Computed values

HoSn6V6 (P6/mmm, No. 191) by r²SCAN => shear modulus μ 88.2 GPa, Young's modulus 216 GPa, Poisson's ratio ν 0.22, volumetric mass density 8.23 g/cm3, incompressibility K 129 GPa, universal elastic anisotropy index 0.05
VFeRuGa (F-43m) by r²SCAN => shear modulus μ 119 GPa, Young's modulus 297 GPa, Poisson's ratio ν 0.24, volumetric mass density 9.20 g/cm3, incompressibility K 194 GPa, universal elastic anisotropy index 0.03